Computed values

Within r2SCAN meta-GGA, La$_{3}$Al$_{5}$O$_{12}$ garnet is found to have a shear modulus of elasticity of 95 GPa and a tensile modulus of 240 GPa.